Within PBEsol at r2SCAN's lattice, a C dopant on an O site paired with H at an interstitial site in ordered Hf0.5Zr0.5O2 [Pc, no. 7] (polar o-phase, alternating Hf/Zr (001) layers, q = -3, 4-coordinate O site, defect point group C1) (remark: the structure may be metastable in r2SCAN) is found to have a d(H–Zr) at the defect of 1.984 Å and a ⟨d(C–Zr)⟩ over 2 Zr neighbors of the defect C of 2.107 Å.